Computed values

crystal	case	theory	remark	H···Si separation in the product after cleavage of this bond [Å]	residual H···Si Mayer bond order in the product after cleavage of that bond	product Mo-H bond length (bond formed by the reaction) [Å]	Mayer bond order (MBO) of the newly formed Mo–H bond in the product	product Mo-Si bond length (bond formed by the reaction) [Å]	Mayer bond order (MBO) of the newly formed Mo–Si bond in the product
gas-phase reaction Mo(MeCp)(CO)(NO) + SiH(OSiH3)3 → MoH(Si(OSiH3)3)(MeCp)(CO)(NO)	second reactant: a molecular model of a hydride; surface modeled: silica	ωB97X-D3(BJ)	the bond is only partly broken in the product	1.87	0.29	1.73	0.62	2.44	0.77